Computed values

HfTaNb4B8 (C2/m)
functional: DFT-PBEsol
R(589 nm): 50.43 %
refractive index at a wavelength of 589 nm: 3.229
refractive index at a wavelength of 193 nm: 2.011
extinction coefficient κ (λ = 193 nm): 2.044

SrGa2O4 (Ama2), F substituting for O (site 1 of 3), 1 in 24
functional: DFT-r2SCAN
substitutional energy: 1.20 eV

In2SeS (P63mc, No. 186), nanosheet, 1L
functional: DFT (LDA)
hole effective mass m_h* harmonically averaged over directions: 3.659 m₀

NbW2(0 1 0) surface (Cmmm, No. 65), 13.5-Å-thick slab
functional: HISS
DOS within ~0.2 eV of E_F: 0.500 states/eV per atom

Ba5CaO6 (C2/m, No. 12)
functional: DFT-PBEsol
remark: doubtful: two programs disagree under PBEsol
E_form: -2.67 eV per atom

CdHg4SSe4(0 1 0) surface (Imm2, No. 44), 6.5-Å-thick slab
functional: PET-OMat-S (machine-learned potential)
surface energy σ: 0.18 J/m^2

Mn3Ge(10-11) surface (P63/mmc, No. 194), 6.0-Å-thick slab
functional: DFT-PBEsol
remark: doubtful
E_vac − E_F: 4.05 eV

TiPd9Te2 (P4/mmm, No. 123)
functional: DFT-r2SCAN
DOS within ~0.4 eV of E_F: 0.697 states/eV per atom

Ca2Ga2O5 (Ima2, No. 46), carbon on the oxygen site (C_O) (4-fold site), site fraction 1/20
functional: DFT-PBEsol
substitutional energy: 8.19 eV

Ca2Ni2Zn(1 0 0) surface (Immm, No. 71), 6.1-Å-thick slab
functional: DFT (LDA)
calculated bandgap energy: 0.00 eV

ZrNiGe (P4/nmm), Bi substituting for Ge, 1 in 8
functional: DFT-HSE06
DOS within ~0.4 eV of E_F: 0.329 states/eV per atom

Ta2W3MoN6 (Cm, No. 8), neutral tantalum-on-tungsten antisite (Ta_W) (site 3 of 3), 36 atoms per supercell
functional: DFT-HSE06
DOS within ~0.4 eV of E_F: 0.369 states/eV per atom

Cu2InGa5P4S4 (I-42m, No. 121)
functional: DFT-HSE06
remark: doubtful: it includes the strain energy of another functional's geometry
formation energy referenced to the P-4m2 phases of CuIn3P2S2 and CuGa3P2S2: 15.10 meV/atom

Sc4Ta3NbO16 (C2, No. 5)
functional: DFT-PBEsol
hole effective mass m_h* harmonically averaged over directions: 2.339 m₀
median photon energy of the optical transitions: 6.925 eV
formation energy referenced to the Pnc2 phases of ScTaO4 and ScNbO4: 0.436 meV/atom

Zr4AuAs(1 0 1) surface (P4/mcc, No. 124), 8.4-Å-thick slab
functional: DFT-HSE06
remark: doubtful: it includes the strain energy of another functional's geometry
surface energy σ: 1.65 J/m^2

CoWP2 (P63/mmc, No. 194), nickel on the cobalt site (Ni_Co), site fraction 1/8
functional: r²SCAN-L
remark: doubtful: it includes the strain energy of another functional's geometry
substitutional energy: 0.05 eV

CrCuAl2 (P4/mmm), neutral Al-on-Cr antisite, 32-atom cell, from the pure elements
functional: optB88-vdW
remark: doubtful: it includes the strain energy of another functional's geometry
formation energy: 0.94 eV

θ-CuGa2 (P4/mmm), (001) surface, 17.3 Å film
functional: DFT-HSE06
remark: doubtful: it includes the strain energy of another functional's geometry
surface energy σ: 1.02 J/m^2

Ca4Rh2Zn3(0 0 1) surface (C2/m, No. 12), 13.1-Å-thick slab
functional: DFT-PBEsol
remark: doubtful
DOS within ~0.2 eV of E_F: 0.625 states/eV per atom

La3O8 (P-31m, No. 162)
functional: DFT-PBEsol
volume: 16.7 Å³ per atom

TlSe-type InGaTe2 (I4/mcm), Rh substituting for Ga, 1 in 8
functional: DFT (LDA)
calculated energy gap between occupied and unoccupied states: 0.000 eV

cubic Fe3O4, phosphorus on the oxygen site (P_O), x_P = 12.5%
functional: r²SCAN+SOC
DOS within ~0.4 eV of E_F: 0.504 states/eV per atom
maximum spin magnetic moment on a single atom: 3.948 μB
maximum absolute local orbital moment: 0.060 μB

Co3Si (P63/mmc, No. 194), titanium on the silicon site (Ti_Si), site fraction 1/6
functional: DFT-HSE06
substitutional energy: 0.45 eV

Pb2SBr2 (Cmcm, No. 63), nanosheet, 1L
functional: rev-vdW-DF2
E_form: -0.81 eV per atom